Simulation summary

tetragonal MgHfN2 (I4_1/amd) by r²SCAN => net magnetization 0.00 μ_B/atom
NaTiO2F (Pna21) by r²SCAN => net magnetization 0.00 μ_B/atom
Lu3NiOs5 (R-3m) by GGA-PBE => net magnetization 0.00 μ_B/atom
Pd2CuGe (Fm-3m) by r²SCAN => net magnetization 0.00 μ_B/atom
orthorhombic K2PdSb2 (Cmcm) by r²SCAN => net magnetization 0.00 μ_B/atom
monoclinic NaGe2MoO6 (C2/c) by r2SCAN+rVV10 => net magnetization 0.30 μ_B/atom
Na3Fe2(PO4)3 (C2/c) by r2SCAN+U => net magnetization 0.00 μ_B/atom
KLiMgTe2 (P3m1) by r²SCAN => net magnetization 0.00 μ_B/atom
Ba3WO6 (Fm-3m) by HSE => net magnetization 0.00 μ_B/atom
HgReCl6 (R-3) by r2SCAN+rVV10 => net magnetization 0.00 μ_B/atom
monoclinic CrPCl8 (C2/c) by r2SCAN+rVV10 (remark: the magnetic order is undecided) => net magnetization 0.30 μ_B/atom
orthorhombic MgFeGe2 (Cmcm) by r²SCAN => net magnetization 0.00 μ_B/atom
cubic Ti6InSb (Pm-3) by GGA-PBE => net magnetization 0.00 μ_B/atom
tetragonal copper(II) sulphide (CuS) (P4/nmm) by GGA-PBE => net magnetization 0.00 μ_B/atom
monoclinic lanthanum diarsenide (LaAs2) (P2_1/c) by r2SCAN+rVV10 => net magnetization 0.00 μ_B/atom
monoclinic Cs2Au2Se3 (C2/c) by r2SCAN+rVV10 => net magnetization 0.00 μ_B/atom
monoclinic ScCrF5 (C2/c) by r2SCAN+rVV10 (remark: the magnetic order is undecided) => net magnetization 0.57 μ_B/atom
hexagonal diiron trioxide (Fe2O3) (P6/mmm) by GGA-PBE => net magnetization 0.20 μ_B/atom [observed: Fe2O3 (phase not stated): saturation moment per atom = 0.48 μB (saturation moment at 0 K, printed per Fe atom, ferromagnetic form)]
tetragonal Sr2Ag3Si5 (P-4m2) by GGA-PBE => net magnetization 0.00 μ_B/atom
tetragonal Mn4FePt5 (P4/m) by r²SCAN => net magnetization 0.00 μ_B/atom
Cr2S2Br (Pnma) by r²SCAN => net magnetization 1.40 μ_B/atom
monoclinic KCu2(SO4)2(OH)·H2O (Cm) by r2SCAN+rVV10 => net magnetization 0.00 μ_B/atom
Al3CrO6 (R-3c) by r2SCAN+U => net magnetization 0.00 μ_B/atom
orthorhombic AgFe2VO6 (Fdd2) by GGA-PBE => net magnetization 0.00 μ_B/atom
rhombohedral Cs3AgC4 (R-3m) by r²SCAN => net magnetization 0.00 μ_B/atom
monoclinic NaCa2Fe2O5 (C2) by PBE+U => net magnetization 0.00 μ_B/atom
NaInSnS4 (P4122) by r²SCAN => net magnetization 0.00 μ_B/atom
orthorhombic LuPa2Sc2Pt5 (Cmcm) by r²SCAN => net magnetization 0.00 μ_B/atom
orthorhombic Rb2Co2O5 (Cccm) by r²SCAN => net magnetization 0.00 μ_B/atom
LiAl(CN2)2 (C2/c) by r2SCAN+rVV10 => net magnetization 0.00 μ_B/atom
triclinic Cs5MnO4 (P-1) by r²SCAN => net magnetization 0.00 μ_B/atom
triclinic Mn3CrO6 (P1) by r2SCAN+U (remark: the magnetic order is undecided) => net magnetization 0.00 μ_B/atom